First-principles data

compound & space group & system & functional & remark & result \\
\hline
C16H10ZnN4O2 & P-1, #2 & at 4 gigapascals & r2SCAN meta-GGA & - & hole effective mass (harmonic mean over directions) 1.738 mₑ \\
Fe6IrPtAl8 & I4/mmm, #139 & - & TPSS & doubtful & net magnetic moment μ 0.16 μ_B/atom \\
W2V2S5Te3 & P3m1, #156 & - & rev-vdW-DF2 & - & average DOS within approximately ±0.4 eV of the Fermi level 0.360 states/eV per atom; degree of spin polarisation around EF -21.85 %; largest local spin magnetic moment μ_spin 0.674 μB \\
WPd7 & I4/mmm, #139 & - & EAM (force field) & - & Hill-averaged shear modulus GH 38.54 GPa; Hill-averaged Young's modulus 107.7 GPa; second-order elastic constant C11 198.6 GPa; second-order elastic constant C12 156.0 GPa; second-order elastic constant C13 164.8 GPa; second-order elastic constant C33 199.3 GPa \\